Computed values

DFT-PBEsol gives a neutral Mg vacancy (next to 1 Ga, 3 Mg and 12 Zn) in Mg3Zn8Ga (Cm) (36-atom cell, from the pure elements) a formation energy E_f of 1.10 eV.